crystal & space group & functional & remark & mixing energy relative to ZrSiO4 and ZrPbO4 in the I41/amd structure [meV per atom] \\
\hline
PbZr2SiO8 & I-4m2 & DFT (PBEsol) & doubtful: the cell and its end members may not have kept one structure & 62.70 \\